monoclinic Co₃PtCu₄ (P2/m, #10), neutral platinum antisite on the cobalt site (PtCo) (next to 6 Co, 4 Cu and 2 Pt), 32-atom cell, chemical potentials of the pure elements
functional: r2SCAN+rVV10
formation energy: -0.50 eV

orthorhombic Ti₄N (Cmmm, #65)
functional: RPA@r2SCAN
formation energy: -0.77 eV per atom

hexagonal IrCo₆Pt (P6̄m2, #187), neutral nitrogen interstitial (Nᵢ), 24-atom supercell
functional: HSEsol
density of states within about 0.4 eV of the Fermi level: 0.310 states/eV per atom
spin polarisation near the Fermi level: -35.14 %
largest spin moment on one atom: 2.223 μB

PbBrI (Pnma), (100) surface, 8.7 Å film
functional: PBEsol+D3(BJ)
ionization energy: 5.63 eV

hexagonal Zr₃PtCu₂Al₃ (P6̄2m, #189), (101̄0)-oriented surface, d_slab = 17.0 Å
functional: DFT (r2SCAN)
density of states within about 0.2 eV of the Fermi level: 0.567 states/eV per atom

orthorhombic LaLu₂TaO₇ (Cmcm, #63), titanium incorporated on the tantalum sublattice (TiTa), 1 in every 4 substituted
functional: r2SCAN+D3(BJ)
substitution energy: 2.22 eV

tetragonal La₂Pt₃AgSi₄ (P4̄m2, #115)
functional: DFT (r2SCAN)
formation energy: -1.03 eV per atom

monoclinic Sb₂SSeI₂ (Pm, #6), 2D slab, layer number N = 1
functional: PBEsol+D3(BJ)
hole mass (harmonic mean over directions): 0.967 m_e

tetragonal SrLa₂Ag (P4mm, #99), (1 1 0)-oriented surface, d_slab = 10.6 Å
functional: v2-sregTM
work function: 2.82 eV

rhombohedral InGa₂BAs₄ (R3m, #160)
functional: SevenNet-l3i5 (machine-learned potential)
bulk modulus: 59 GPa

MnSbTe, neutral tellurium antisite on the antimony site (TeSb) in a sheet, 36-atom supercell
functional: DFT (PBEsol)
density of states within about 0.4 eV of the Fermi level: 0.561 states/eV per atom
spin polarisation near the Fermi level: -14.50 %
net spin moment of the cell: 28.65 μB
largest spin moment on one atom: 2.626 μB

HfZr4Se7Te3 (P3m1), neutral Hf-on-Zr antisite (site 2 of 4), 45-atom cell, from the pure elements
functional: PET-OMat-S (machine-learned potential)
remark: doubtful: it includes the strain energy of another functional's geometry
formation energy: 0.10 eV

SnSi5 (Cmc21)
functional: DFT (r2SCAN)
lattice constant a: 3.948 Å
lattice constant b: 11.20 Å
lattice constant c: 12.87 Å

tetragonal Ti₃NbFe₂ (P4/mmm, #123), (1 1 0)-oriented surface, d_slab = 8.3 Å
functional: MGGAC
work function: 4.45 eV

trigonal Mg₃IrCu₂ (P3̄m1, #164), neutral missing magnesium atom (VMg) (next to 7 Cu, 1 Ir and 6 Mg), 48-atom supercell
functional: DFT (PBEsol)
density of states within about 0.4 eV of the Fermi level: 0.336 states/eV per atom

monoclinic In₃Al₂P₄As (C2, #5), (1 0 0)-oriented surface, d_slab = 18.2 Å
functional: PET-OMAD-S (machine-learned potential)
surface energy: 1.36 J/m²